Calculated properties

We ran r²SCAN+rVV10 on MoO2F2 [Pmc21] and found that its cell volume per atom is 19.6 Å³/atom.
We ran DFT (PBEsol) on ZrTe2 [Fd-3m] and found that its cell volume per atom is 29.8 Å³/atom.